Sc5Ir [C2/m, #12] was studied in DFT-PBEsol, where its ΔEf equals -0.35 eV atom⁻¹.
Within PBEsol+D4, BaLaNO [R3m, #160] is found to have a ΔEf of -2.03 eV atom⁻¹.